crystal; space group; method; result
cubic Au3Te4Ti; P-43m; Eliashberg theory (on r²SCAN's linear response, with PBEsol's spin-orbit correction); "Sommerfeld constant from r2SCAN with any spin-orbit coupling correction included 23.13 mJ/(mol K²); anisotropic Eliashberg Tc (r2SCAN, with any spin-orbit correction) 2.2 K; total EPC strength 0.75; superconducting transition temperature from isotropic Eliashberg theory 2.1 K; London magnetic penetration depth of the defect-free crystal (r2SCAN plus any SOC correction) 112 nm; r2SCAN superconducting coherence length in the clean limit, including any spin-orbit correction 110 nm"
orthorhombic Ag3Ba3In; Cmcm; r²SCAN with the coupling to phonons; Sommerfeld constant from r2SCAN with any spin-orbit coupling correction included 17.03 mJ/(mol K²)
orthorhombic Ag5Ga5Sr2; Pmmm; r²SCAN with the coupling to phonons; Sommerfeld constant from r2SCAN with any spin-orbit coupling correction included 16.48 mJ/(mol K²)
orthorhombic HgLa3O; Imma; Eliashberg theory (on r²SCAN's linear response, with PBEsol's spin-orbit correction); "Sommerfeld constant from r2SCAN with any spin-orbit coupling correction included 8.56 mJ/(mol K²); anisotropic Eliashberg Tc (r2SCAN, with any spin-orbit correction) 0.5 K; total EPC strength 0.47; superconducting transition temperature from isotropic Eliashberg theory 0.5 K; clean-limit London penetration depth 88 nm; r2SCAN superconducting coherence length in the clean limit, including any spin-orbit correction 789 nm"